Relaxed structures from a DFT study of the gas-phase oxidative addition Ir(hfac)(CO) + CH4 → IrH(hfac)(CH3)(CO); hfac: hexafluoroacetylacetonate

They can include metastable forms and fragments. Learned potentials proposed many of the starting structures.

A free molecule (7 C, 6 F, 5 H, 1 Ir and 3 O atoms, singlet), relaxed in ωB97X-D3(BJ):
22
pbc="F F F"
Ir -1.005 1.196 0.657
C -0.395 2.535 2.086
H -0.678 2.144 3.082
H 0.704 2.599 2.047
H -0.807 3.552 1.999
C -2.685 1.927 0.694
O -3.721 2.409 0.725
H -0.72 2.241 -0.422
O 0.886 0.4 0.765
C 1.362 -0.563 0.089
C 0.733 -1.369 -0.853
H 1.31 -2.152 -1.338
C -0.633 -1.234 -1.173
O -1.451 -0.4 -0.729
C -1.264 -2.226 -2.18
F -2.226 -2.938 -1.574
F -1.816 -1.557 -3.201
F -0.366 -3.088 -2.685
C 2.849 -0.817 0.42
F 3.574 0.275 0.137
F 2.988 -1.089 1.726
F 3.362 -1.845 -0.274

An intermediate (7 C, 6 F, 5 H, 1 Ir and 3 O atoms, singlet), relaxed in ωB97X-D3(BJ):
22
pbc="F F F"
Ir -0.565 0.588 1.366
C -1.29 2.046 2.206
O -1.742 2.954 2.743
O 0.249 -1.073 0.484
C 0.514 -1.175 -0.747
C 0.342 -0.219 -1.749
H 0.628 -0.469 -2.767
C -0.182 1.055 -1.493
O -0.579 1.544 -0.401
C -0.331 2.055 -2.66
F -1.622 2.373 -2.832
F 0.131 1.558 -3.818
F 0.348 3.18 -2.393
C 1.11 -2.551 -1.112
F 1.348 -2.675 -2.427
F 0.269 -3.53 -0.749
F 2.27 -2.734 -0.462
C -0.13 -0.562 3.348
H -1.101 -0.429 2.683
H -0.552 -0.341 4.336
H 0.785 0.033 3.214
H 0.101 -1.627 3.229
